First-principles data

Formula & Symmetry & Theory & Result \\
\hline
Ba2CuF6 & I4/mmm & LDA & density of states within about 0.2 eV of the Fermi energy 0.362 states/eV per atom; largest local spin magnetic moment μ_spin 0.001 μ_B \\
NbWMoS6 & P3m1 & LDA & density of states within about 0.2 eV of the Fermi energy 0.283 states/eV per atom \\
Co7Sn3 & C2/m & PBEsol & density ρ 9.913 g/cm^3; mean NN distance 2.494 Å; a-axis length 13.42 Å; lattice parameter b 3.838 Å; c-axis length 5.206 Å; lattice angle β of the conventional cell 106.1 degrees \\
Cs2LiAgBr2Cl2 & Pmm2 & CAM-B3LYP & calculated minimum direct band gap 7.546 eV; median photon energy hν for optical transitions 13.57 eV \\